First-principles data

| Formula | Space group | Case | Functional | Ionisation energy [eV] |
|---|---|---|---|---|
| Na<sub>2</sub>HF (110) | P4/mmm | 7.0 Å thick | HSE06@PBE | 5.30 |
| TiGeO<sub>4</sub> (010) | Cmmm | 12.9 Å thick | revPBE | 7.62 |